Computed values

Within transition-state theory on rev-vdW-DF2//r2SCAN+rVV10, the reaction O-SnMe3* + H2O → O-SnMe2(OH)* + CH4 (co-reactant's ligand exchange; following O-H* + SnMe4 → O-SnMe3* + CH4; the grafted Sn is bonded to one O of the surface) on amorphous InGaZnO4 with 6.9 OH/nm² (surface cell area 1.16 nm²) (remark: r2SCAN+rVV10 missed its lab check on barriers; a lower path may exist; one patch of a glass that a learned potential made) is found to have a log10 of the rate of crossing the barrier in s⁻¹ (from the gas at 1 Torr, per free site, 100 °C) of -7.4, a log10 of the rate of crossing the barrier in s⁻¹ (from the gas at 1 Torr, per free site, 200 °C) of -5.5, a log10 of the rate of crossing the barrier in s⁻¹ (from the gas at 1 Torr, per free site, 300 °C) of -4.2, a log10 of the rate of crossing the barrier in s⁻¹ (from the gas at 1 Torr, per free site, 400 °C) of -3.3, a log10 of the rate constant of crossing the barrier in s⁻¹ (from the adsorbed state, 100 °C) of -4.6 and a log10 of the rate constant of crossing the barrier in s⁻¹ (from the adsorbed state, 200 °C) of -1.0.